Simulation summary

PBEsol gives a lone Ru adatom at an A step (square microfacet) of Ru(0001), with Sn at every third step-edge site (remark: the same calculation in r2SCAN+rVV10 missed its lab check on metal adatoms; the adatom is metastable, as it's lower once it enters or rearranges the surface; functionals disagree on its spin; the added element's arrangement is assumed) an atomic adsorption energy at the ascending step edge, relative to the free atom (negative if bound) of -7.368 eV.

PBEsol predicts that one adsorbed Ir atom at an A-type step (square microfacet) of Ir(111) with an alternating Ir–Sb step edge (remark: the same calculation in r2SCAN+rVV10 missed its lab check on metal adatoms; the adatom is metastable, as it's lower once it enters or rearranges the surface; the added element's arrangement is assumed) has an atomic adsorption energy at the ascending step edge, relative to the free atom (negative if bound) of -7.345 eV.